First-principles data

According to binary-encounter-Bethe (BEB) theory on G0W0 levels//ωB97X-D3(BJ), gaseous WOCl4(NHMe2) (name: tetrachloro(dimethylamine)oxotungsten) (remark: not checked against measurements) has a Maxwellian electron-impact ionization rate coefficient at Te = 2 eV of 4.9e-16 m³/s, a Maxwellian electron-impact ionization rate coefficient at Te = 3 eV of 4.8e-15 m³/s, a Maxwellian electron-impact ionization rate coefficient at Te = 5 eV of 3.5e-14 m³/s and a Maxwellian electron-impact ionization rate coefficient at Te = 10 eV of 1.9e-13 m³/s. According to rev-vdW-DF2, adsorbed CH3CHO on Al-terminated NiAl(100) (remark: this method missed its lab check) has an E_ads (negative if bound) of -2.47 eV and a formation energy referenced to gas-phase CH4, H2O and H2 of 0.08 eV. According to r2SCAN, an O atom (bonded to 3 In and 1 Zn; 3.26 Å from the defect) at an O vacancy holding one H (charge -1; as H on metal; the missing O was bonded to 3 In and 1 Zn; nearest metals Zn at 1.7 Å, In at 1.9 Å, In at 2.7 Å, Zn at 3.1 Å and In at 3.2 Å) in amorphous 5:1:6 indium-gallium-zinc oxide (remark: not checked against measurements; a learned potential made the glass; metals trap two of the electrons, and in HSE06 such forms are almost never as stable as charge +1; without the cell's charged background, about 0.2 eV higher per unit of positive charge; with the core hole its sign may differ) has an initial-state oxygen 1s core-electron binding energy minus its mean value in the film without defects of 0.21 eV and a ΔEB(O 1s, initial state) with respect to the same site in the defect-free cell of -0.25 eV. At the HSE06 on r2SCAN geometries level, a Ga atom (bonded to 5 O at 1.87 to 1.97 Å) in a-Ga2O3 (no defects, quench #7) (remark: such values missed their lab check; a learned potential made the glass; the sign means little, as η is near 1) shows a ⁷¹Ga quadrupole coupling constant (C_Q) of 13.1 MHz. According to harmonic transition-state theory on rev-vdW-DF2, the elementary step MoCl5(ads) + Si(ads) → MoCl4(ads) + SiCl(ads) on Si-terminated Mo3Si(110) at a precoverage of 8.9 Si nm⁻² (1.35 nm² surface supercell) (remark: this method missed its lab check on clean surfaces' barriers; it may split as it lands; may be too fast, as any rise to the separated fragments isn't counted) has a lg(kf/s⁻¹) at 200 °C, site-normalised, unit coverages of 5.4, a lg(kf/s⁻¹) at 300 °C, site-normalised, unit coverages of 6.7 and a lg(kf/s⁻¹) at 400 °C, site-normalised, unit coverages of 7.7. According to HSE06+D3(BJ)//r2SCAN+rVV10, a 2-atom Ni cluster on α-cristobalite SiO2(101) with 2.4 OSiMe3 and 2.4 OH per nm² (lowest form found, unreacted with the surface) (remark: the same calculation in r2SCAN+rVV10 missed its lab check; an atom lies within the surface; rests on an intact structure that is metastable against reacting with the surface) has an Eb = (E_slab + n E_atom − E_cluster/slab)/n of 1.49 eV. According to r2SCAN, a free-standing 2.9 nm thick (100) film of AuAl2 [Fm-3m] (19 atomic layers, both faces Al-terminated, 300 K, current along [001]) (remark: not checked against measurements) has a ballistic conductance per unit width of 28.1 G₀/nm, a ballistic conductance per unit cross-sectional area of 0.750 ×10¹⁵ S/m², a conductance per unit cross section relative to bulk in the ballistic limit of 1.02 and a conductivity relative to bulk at the same constant relaxation time of 0.866. According to RPBE, the Pd atom at a Σ9 [1-10] asymmetric tilt boundary with (111)/(-1-15) boundary planes in fcc Cu (one solute per 1.00 nm² of boundary area) (remark: the same calculation in r2SCAN missed its lab check) has a minimum segregation energy over all sites, relative to a substitutional site in bulk Cu (negative if bound) of -0.19 eV. At the rev-vdW-DF2 level, H2* → 2 H* on silicon-terminated TaSi2(10-12) precovered with 11.8 silicon atoms per square nanometre (1.53 nm² surface supercell) (remark: this method missed its lab check on clean surfaces' barriers) shows a forward activation barrier from the adsorbed reactant of 0.61 eV, a transition-state energy relative to the separately adsorbed products of 1.71 eV and an apparent activation barrier, referenced to the gas-phase reactant of 0.54 eV. According to PBEsol, polar o-Hf0.5Zr0.5O2 with 6.25% of the cations replaced by Eu and 1.56% of the O sites left vacant as compensation (stress-free cell, one SQS of composition Hf15Zr15Eu2O63, uniform +P to -P reversal, polar ↔ spacer layers) (remark: not checked against measurements) has a switching barrier Eb of 46.2 meV per formula unit, an energy of the polarization-reversed state with respect to the starting state, for a fixed dopant arrangement of 19.1 meV per formula unit and a spontaneous polarization Ps (half the switched charge along c) of 48.6 μC/cm2. At the PW6B95-D3(BJ)//ωB97X-D3(BJ) level, the reactant complex of the gas-phase protolysis Rh(hfac)(CO)2 + HN(CH3)2 → Rh(N(CH3)2)(CO)2 + Hhfac (singlet; Hhfac: hexafluoroacetylacetone (enol), hfac: hexafluoroacetylacetonate) (remark: not checked against measurements) shows a H(298 K) − ΣH(free reactants, 298 K) of -37.0 kJ mol⁻¹. According to RPBE on r2SCAN geometries, the recoil ejection of F from the surface of initially bare cubic TaN(100), then modified (added F: 2.6 per nm²) (kick along the outward normal to the F atom, which has 1 F-Ta bond to the surface and is outermost, 0.77 nm² cell at 0 K) (remark: not checked against measurements) has a vertical dissociation energy for removing a neutral fluorine atom at fixed geometry of 5.79 eV.